Compound & Symmetry & Case & Theory & Surface energy [J/m2] \\
\hline
As5 Sc1 Y4 & I4/m & (001)-oriented surface, 8.5 Å film & DFT-PBEsol & 0.8 \\